At the PBE level, a (100)-oriented AgSnSr surface (space group Pnma) shows a surface energy σ of 0.68 J/m^2.
According to VASP (PBEsol), GeSi alloy (Si fraction: 50%, dopant: Al, doping level: 10^19.5/cm³, growth temperature: 850 °C) (remark: an upper limit) has a base-10 logarithm of the compensating charge per cubic centimeter of 12.
At the r2SCAN+rVV10 level, a (111)-oriented AcTe2Tl surface (space group Fm-3m) shows an E_vac − E_VBM of 4.74 eV.
At the r2SCAN level, a (001)-oriented GeSeV surface (space group P4/nmm) shows an electron work function of 5.02 eV.
According to r2SCAN+rVV10, monoclinic cesium tetraiodocadmate (space group P2_1/m) has a volumetric mass density of 4.43 g cm⁻³, a formation energy ΔE_cp relative to the most competing phases of -5 meV per atom and a cohesive energy per atom of 2.59 eV per atom.
According to VASP (PBEsol with hybrid band edges), GaAs incorporating 30% GaP and 10^17 magnesium atoms per cm³, grown at 900 °C with anion share 0.5 under a hydrogen pressure of 10^−1 bar and subsequently heat-treated at 475 °C has a log₁₀ of the hole density in cm⁻³ of 16.98, an acceptor ionization energy of 0.0260 eV and a supersaturation (μ − μ_sat) of -0.706 eV.
At the r2SCAN level, AcMo2O8Rb (space group I4/m) shows a mean atomic volume of 17.3 Å³/atom.
At the r2SCAN+rVV10 level, Ba2Bi2Mg2O (space group I4/mmm) shows a ΔE_f of -1.38 eV per atom.